{"formula": "MgSc3Cu2 intermetallic", "sg": "#123", "case": "cell parameters taken from MgSc3Ru2", "xc": "HSE", "density of states within about 0.2 eV of the Fermi energy [states/eV per atom]": 0.468}